Computed values

Compound & Space group & Theory & ΔH_f [eV per atom] \\
\hline
CsInO & C2/m & r²SCAN+rVV10 & -1.29 \\